Relaxed structures from a DFT study of the reaction O-WF4(OH)* + H2O → O-WF3(OH)2* + HF (co-reactant's ligand exchange; following O-H* + WF6 → O-WF5* + HF and then O-WF5* + H2O → O-WF4(OH)* + HF; the grafted W is bonded to one O of the surface) on α-cristobalite SiO2(101) with 4.9 single silanols per nm²

They can include metastable forms, forms that only their symmetry keeps from distorting, and reference structures, such as a clean host or a free molecule. Many lattices were held, and may come from another functional. Learned potentials proposed many of the starting structures, and made any amorphous part.

A slab (3 F, 17 H, 66 O, 32 Si and 1 W atoms), relaxed in r2SCAN+rVV10 with the first 40 atoms held:
119
Lattice="12.8567 0 0 -2.0524 12.6918 0 0 0 25" pbc="T T F"
H 7.08 2.814 6
H 3.353 5.987 6
H -0.375 9.16 6
H 8.755 12.333 6
H 1.73 0.184 6.474
H 10.859 3.357 6.474
H 7.132 6.53 6.474
H 3.405 9.703 6.474
O 5.86 1.102 7.332
O 2.133 4.275 7.332
O 11.262 7.448 7.332
O 7.535 10.621 7.332
Si 6.589 2.542 7.355
Si 2.862 5.715 7.355
Si -0.866 8.888 7.355
Si 8.264 12.061 7.355
Si 2.254 0.294 7.843
O 9.266 0.518 7.774
Si 11.383 3.467 7.843
O 5.539 3.691 7.774
Si 7.656 6.64 7.843
O 1.812 6.864 7.774
Si 3.929 9.813 7.843
O 10.942 10.037 7.774
O 0 2.816 7.898
O 9.129 5.989 7.898
O 5.402 9.162 7.898
O 1.675 12.335 7.898
Si 5.232 0.017 8.345
O 2.383 1.84 8.29
Si 1.505 3.19 8.345
O 11.512 5.013 8.29
Si 10.634 6.363 8.345
O 7.785 8.186 8.29
Si 6.907 9.536 8.345
O 4.058 11.358 8.29
O 7.806 2.577 8.414
O 4.078 5.75 8.414
O 0.351 8.923 8.414
O 9.48 12.096 8.414
Si 9.11 1.724 8.846
Si 1.646 8.064 8.848
O 10.41 2.68 8.864
Si 5.378 4.891 8.853
O 6.678 5.85 8.866
O 2.954 9.016 8.87
Si 10.781 11.237 8.854
O -0.773 12.192 8.866
O 5.259 0.624 9.843
O 1.555 3.841 9.817
O 10.64 7.032 9.818
O 6.907 10.156 9.835
O 8.955 1.15 10.346
O 5.2 4.287 10.341
O 1.395 7.476 10.329
O 10.589 10.664 10.353
O 0.172 2.114 11.211
O 9.219 5.35 11.213
Si 4.627 0.372 11.306
Si 0.912 3.554 11.263
Si 10.014 6.758 11.275
Si 6.292 9.933 11.307
O 1.82 11.633 11.311
O 5.501 8.527 11.363
O -0.146 4.722 11.611
O 3.602 1.569 11.653
O 8.99 7.936 11.702
O 5.289 11.156 11.656
Si 1.951 7.616 11.84
Si 9.487 1.395 11.857
Si 5.709 4.492 11.867
O 3.424 6.968 11.931
Si -1.726 10.845 11.872
O -0.262 10.196 12.046
O 10.944 0.751 12.099
O 7.187 3.876 12.084
O 9.612 2.96 12.225
O 5.831 6.059 12.229
Si 8.718 4.301 12.348
O 2.108 9.166 12.277
O -1.593 12.403 12.273
O 5.806 0.425 12.423
Si 12.496 1.098 12.363
O 2.076 3.59 12.384
O 11.202 6.751 12.37
Si 4.925 7.387 12.374
O 7.503 10.009 12.376
Si 1.277 10.55 12.398
Si -0.359 5.859 12.746
Si 5.124 12.335 12.745
O 8.423 0.651 12.816
Si 3.389 2.727 12.77
O 4.678 3.701 12.831
O 0.937 6.827 12.828
Si 8.793 9.126 12.779
O 10.093 10.076 12.85
O -0.146 1.804 13.816
O 8.9 4.991 13.813
O 5.04 7.86 13.907
O 1.464 11.171 13.882
H 0.749 1.744 14.183
O 3.017 2.072 14.212
H 9.795 4.967 14.182
O -0.727 5.158 14.168
O 5.035 11.672 14.231
H -0.382 4.27 14.324
H 4.43 8.514 14.295
O 8.445 8.528 14.268
H 8.468 7.568 14.372
H 2.116 10.738 14.458
H 3.557 1.349 14.55
H 7.087 9.309 15.106
O 3.607 9.733 15.336
O 6.395 9.834 15.579
W 5.016 10.959 15.939
H 3.186 9.227 16.042
F 3.635 12.185 16.311
F 6.125 12.189 16.769
F 4.676 10.188 17.607
